Within PBEsol ΔSCF on r2SCAN+rVV10 geometries, a surface O atom (bonded to H and Ga, and to In of the adsorbate; donating an H bond to O; 1.9 Å below the adsorbate-free surface's top heavy atom; one of 2 alike) beside intact adsorbed InCl3 on a-InGaZnO4 functionalized with OH at 6.9 groups/nm² (surface coverage 0.86 nm⁻²) (remark: its lab check passed, but had no case like this; one small patch, and a learned potential made the glass; the surface is metastable, as it has a lower form; partly dissociated, with a bond stretched by over 18%; a bond of the surface opens) is found to have a core-level O 1s binding energy (from the vacuum level of the adsorbate-free surface, calibrated to one measured line) of 535.72 eV and a core-level O 1s binding-energy shift (relative to the substrate's own line) of 1.08 eV. Within r2SCAN+rVV10, the reaction O-H* + Hf(OMe)4 → O-Hf(OMe)3* + MeOH (first ligand exchange) on OH-terminated α-cristobalite SiO2(101), 4.9 single SiOH/nm² (cell cross-section 1.63 nm² parallel to the surface) is found to have a zero-point correction to the activation barrier (from the adsorbed state) of -0.04 eV, a zero-point correction to the transition-state energy (relative to the separated reactants) of -0.01 eV, a zero-point correction to the adsorption energy before reaction of 0.02 eV and a zero-point correction to the reaction energy (from the separated reactants to the separated products) of 0.00 eV.